r2SCAN gives B1 MgSe a lattice constant a of 5.464 Å, a volumetric mass density of 4.206 g/cm³, an avg. NN distance r_NN of 2.732 Å, a minimum first-shell coordination distance d_min of Se of 2.732 Å and a largest Se–ligand distance in the first coordination shell of 2.732 Å. In experiments on it, a = 5.45 Å (rock-salt, 298 K) and the density is 4.27 g/cm³ (halite type).
HSE06 gives CsLiTeBrCl5 [#1] (remark: doubtful: it includes the strain energy of another functional's geometry) a CsLiTeCl6–CsLiTeBr6 mixing energy (P312 endmembers as reference) of -0.569 meV/atom.
PET-OMAD-S (machine-learned potential) gives Ta2NbSi2 [#127] a bulk modulus B_0 of 193 GPa.
r2SCAN+D3(BJ) gives BiPTe2Br2 [#6] a mean atomic volume of 31.8 Å3/atom.
SevenNet-0 (machine-learned potential) gives Zr2AuAg [#99] (remark: without LO-TO splitting) a highest-frequency Γ mode without LO–TO splitting of 177 cm⁻¹.
PBEsol gives TaAgAl [#74] a mean atomic volume of 16.0 Å3/atom.
HISS predicts that LaAuIn2Si [#44] has a DOS within ~0.2 eV of E_F of 0.228 states/eV per atom.
LDA predicts that Ca4Cu4SbAs3 [I4mm] (at 20 GPa) has a DOS within ~0.4 eV of E_F of 0.152 states/eV per atom.
r2SCAN+D3(BJ) predicts that ScZrCuZn [P4mm] has a magnetization M of 0.28 μB per atom.
rev-vdW-DF2 predicts that As2Se3 [#164] (remark: without LO-TO splitting) has a highest-frequency Γ mode without LO–TO splitting of 250 cm⁻¹.
HISS gives Pb3SnS4 [#166] a calculated band-gap energy of 0.65 eV.
optB88-vdW predicts that CaCuGeSi2 [#107] (fixed CaPtGeSi2 cell) has a DOS within ~0.2 eV of E_F of 0.236 states/eV per atom.
LDA gives HfTa3CN3 [#221] a mean atomic volume of 10.6 Å3/atom.
r2SCAN gives Zr2CN [P3m1] (on the lattice of Ti2CN) an avg. NN distance r_NN of 2.131 Å and an average of the 6 shortest interatomic distances from the Zr site of 2.140 Å.
PET-OMat-S (machine-learned potential) predicts that Ca2Zn4B4ON [#65] (fixed Ca2Co4B4ON cell) has a lowest zone-centre optic mode frequency (negative when imaginary) of -59.49 cm⁻¹.
r2SCAN-L gives Cd3SSe2 [P3m1] a calculated band-gap energy of 0.91 eV.
HSE06 predicts that YIn4GaN6 [#12] (fixed ScIn4GaN6 cell) has a calculated band-gap energy of 1.49 eV.
r2SCAN+SOC predicts that GaInB3As5 [Cm] (remark: doubtful: it includes the strain energy of another functional's geometry) has a GaB4As5–GaIn4As5 mixing energy (Cm endmembers as reference) of 123.6 meV/atom.
BEEF-vdW gives Zr2SiAsTe2 [#115] (+1.5% (001) biaxial strain) a DOS within ~0.2 eV of E_F of 0.254 states/eV per atom, a strain-induced change in total energy of 5.177 meV/atom and a mean in-plane stress σ_∥ (positive = tensile) of 2.309 GPa.
MACE-MPA-0 (machine-learned potential) predicts that CsKAgSb [#11] (-1.2% (001) biaxial strain) has a lowest zone-centre optic mode frequency (negative when imaginary) of 37.89 cm⁻¹.
PBEsol gives WAl [#141] a DOS within ~0.4 eV of E_F of 0.321 states/eV per atom and an energy relative to the P4/nmm phase of 68.08 meV/atom.
PET-MAD-S 1.6 (machine-learned potential) predicts that SrCaGa [#129] has a formation energy per atom of -0.32 eV atom⁻¹.
rVV10 predicts that ZrTe2 [#186] (fixed TiTe2 cell) has an avg. NN distance r_NN of 2.891 Å and an average of the 6 shortest interatomic distances from the Zr site of 2.893 Å.
MACE-MPA-0 (machine-learned potential) gives HfNb2Mn [#71] a lowest zone-centre optic mode frequency (negative when imaginary) of 105.8 cm⁻¹.
r2SCAN predicts that wurtzite ZnS (ε_[1-100] = +2.25%, uniaxial) has a strain-induced change in total energy of 2.841 meV/atom and an applied uniaxial stress (σ > 0 for tension) of 2.190 GPa.
PBEsol gives Ta3Cr [#123] (-1% (100) biaxial strain) a mean atomic volume of 15.9 Å3/atom.
PET-OMat-S (machine-learned potential) gives ZnNb2B6 [#191] an arithmetic mean of the Voigt and Reuss shear moduli of 138.5 GPa, a Hill Young's modulus E_H of 347.1 GPa, a stiffness matrix element C11 of 476.1 GPa, a stiffness matrix element C12 of 98.53 GPa, a stiffness matrix element C13 of 158.4 GPa and a stiffness matrix element C33 of 335.7 GPa.
PBEsol gives K4TlF5 [#79] a mean atomic volume of 19.2 Å3/atom.
MACE-MPA-0 (machine-learned potential) predicts that Cs2ThBr2Cl3I [#42] (remark: doubtful: the cell and its end members may not have kept one structure) has a Cs2ThBr5I–Cs2ThCl5I mixing energy (I4mm endmembers as reference) of -0.225 meV/atom.
r2SCAN predicts that CaMg2Se3 [Immm] (remark: doubtful) has an average electron effective mass of 0.45 m₀.
HSE06 gives Cd3Zn3S2Se4 [P3m1] a mean atomic volume of 24.9 Å3/atom.
r2SCAN+D3(BJ) predicts that NaCa2PO [#123] has a harmonic average of the effective mass of holes over crystal directions of 0.274 m₀.